At the ωB97M-V//ωB97X-D3(BJ) level, the gas-phase dissociation InMe2(NMe2)⁻ → InMe2⁻ + NMe2 (remark: not checked against measurements) shows a 0 K dissociation energy of 1.76 eV. At the ωB97M-V//ωB97X-D3(BJ) level, the gas-phase dissociation LaCl2(OMe)⁺ → LaCl(OMe)⁺ + Cl (remark: not checked against measurements) shows a 0 K dissociation energy of 1.25 eV. According to ωB97M-V//ωB97X-D3(BJ), the gas-phase dissociation SnH3Me⁻ → SnH3 + CH3⁻ (remark: not checked against measurements; the ion is at best metastable) has a 0 K dissociation energy of 2.23 eV. According to ωB97M-V//ωB97X-D3(BJ), the gas-phase dissociation SiMeI3⁺ (rearranged) → SiI3 + CH3⁺ (remark: not checked against measurements) has a 0 K dissociation energy of 4.41 eV. According to ωB97M-V//ωB97X-D3(BJ), the gas-phase dissociation TiCl4(OMe2)⁻ → TiCl3(OMe2)⁻ + Cl (remark: not checked against measurements; far from the other functionals) has a 0 K dissociation energy of 4.24 eV. According to ωB97M-V//ωB97X-D3(BJ), the gas-phase fragmentation of TaFCl3⁺ to Cl⁺ and neutral TaFCl2 (remark: not checked against measurements; a ground state's spin is unsure; spin-contaminated) has a 0 K dissociation energy of 9.85 eV. At the ωB97M-V//ωB97X-D3(BJ) level, the gas-phase dissociation AlPhCl⁺ → AlPh⁺ + Cl (remark: not checked against measurements) shows a 0 K dissociation energy of 4.38 eV. According to ωB97M-V//ωB97X-D3(BJ), the gas-phase dissociation of the loosely bound NH2Cl⁻ complex into NH2⁻ and Cl (remark: not checked against measurements) has a 0 K dissociation energy of 3.37 eV. According to ωB97M-V//ωB97X-D3(BJ), the gas-phase dissociation AlH(nBu)⁺ → AlH + nBu⁺ (rearranged) (remark: not checked against measurements) has a 0 K dissociation energy of 2.79 eV. At the ωB97M-V//ωB97X-D3(BJ) level, the gas-phase dissociation Ge(OMe)3⁻ → Ge(OMe)2 + OCH3⁻ (remark: not checked against measurements) shows a 0 K dissociation energy of 2.54 eV. At the ωB97M-V//ωB97X-D3(BJ) level, the gas-phase dissociation 2-C4F6⁺ → CF3CC + CF3⁺ (parent molecule: hexafluoro-2-butyne) (remark: not checked against measurements) shows a 0 K dissociation energy of 2.39 eV. According to ωB97M-V//ωB97X-D3(BJ), the gas-phase dissociation MoO2(acac)2⁺ → MoO2(acac) + acac⁺ (rearranged) (acac: acetylacetonato) (remark: not checked against measurements) has a 0 K dissociation energy of 3.23 eV. At the ωB97M-V//ωB97X-D3(BJ) level, the dissociation of In(SiH3)⁺ into In⁺ and SiH3 in the gas phase (remark: not checked against measurements) shows a 0 K dissociation energy of 0.66 eV. According to ωB97M-V//ωB97X-D3(BJ), the gas-phase dissociation acac⁻ → CH3C(O)CHCO⁻ + CH3 (parent molecule: the neutral radical of the acetylacetonato ligand) (remark: not checked against measurements) has a 0 K dissociation energy of 3.25 eV. According to ωB97M-V//ωB97X-D3(BJ), the breakup of the free Sc(NH2)⁺ cation into a neutral Sc atom and the fragment ion NH2⁺ (remark: not checked against measurements; unsure, as CCSD(T) disagrees) has a 0 K dissociation energy of 8.62 eV. According to ωB97M-V//ωB97X-D3(BJ), the gas-phase F-loss channel [FeF2]⁺ → [FeF]⁺ + F (remark: not checked against measurements) has a 0 K dissociation energy of 2.92 eV.